{"formula": "Ac2ZnO4", "sg": "Pnma, #62", "xc": "DFT-HSE06", "ΔH_f [eV/atom]": -2.9}
{"formula": "Tb2FeSe4", "sg": "Pnma, #62", "xc": "DFT-r2SCAN", "ΔH_f [eV/atom]": -1.6}
{"formula": "BeInSiN3", "sg": "Cc, #9", "xc": "DFT-r2SCAN", "ΔH_f [eV/atom]": -0.9}
{"formula": "Ba2AgGaO4", "sg": "P4/mmm, #123", "xc": "DFT-r2SCAN", "ΔH_f [eV/atom]": -2.1}